Simulation summary

Ta3NbV4Al4 in Pmm2
functional: DFT-LDA
remark: doubtful: it includes the strain energy of another functional's geometry
E_mix (ref. TaVAl and NbVAl, both Imma): 1.424 meV per atom